Simulation summary

According to PBEsol ΔSCF on r²SCAN geometries, a Si atom (bonded to 1 H at 1.50 Å and 3 O at 1.60 to 1.71 Å; bonded to the added H; 2.6 Å into the amorphous SiO2 from the electrode's outer plane) at H on O's site (2.0 Å into the amorphous SiO2 from the electrode's outer plane) in a stack of amorphous SiO2 between TiN(001) electrodes with 1.7 more O per nm² (remark: atoms' shifts narrowly missed their lab check; one small model of the interface; the oxide's binding energies are probably too high) has a Si 2p BE (vs. EF, calibrated to one measured line) of 102.62 eV.